Simulation summary

With r2SCAN+rVV10, we obtain for Mn2AsBr (P3m1) (at 3 GPa) a density of states at the Fermi level of 0.348 states/eV per atom, a mean Fermi velocity of 2.289 10⁵ m/s and a largest spin moment on one atom of 3.874 μB. Calculations on MoMn5Ir2 (Amm2) with PBE yield a density of states within about 0.2 eV of the Fermi level of 1.151 states/eV per atom. Calculations on Ni2CoSn (F-43m) with MACE-MPA-0 (machine-learned potential) (remark: not the ground state) yield an elastic constant C11 of 166.8 GPa, an elastic constant C12 of 176.2 GPa and an elastic constant C44 of 95.75 GPa. Calculations on LuScSi2O7 (C2) ([010]–[001] shear strain: +3.6%) with PBEsol yield an energy relative to the unstrained cell of 3.524 meV/atom, a shear stress of 2.625 GPa and a hole mass (harmonic mean over directions) of 2.485 m_e. With PBEsol, we obtain for ordered AlP0.75As0.25 (I-42m) (+0.5% (001) biaxial strain) a lowest optical phonon at the zone centre (negative if imaginary) of 120.5 cm⁻¹, a mean electronic relative permittivity of 8.632 and a long-wavelength refractive index (mean over directions) of 2.938. With PET-MAD-S 1.6+D3(BJ) (machine-learned potential), we obtain for AuAlF4 (Cmmm) a volume of 14 Å³/atom. Calculations on Pb3STe2 (I4/mmm) (+1.6% (001) biaxial strain) with r2SCAN yield a volume of 33 Å³/atom. With PBE, we obtain for WNiSi4 (C2/m) an energy of formation of -0.2 eV/atom.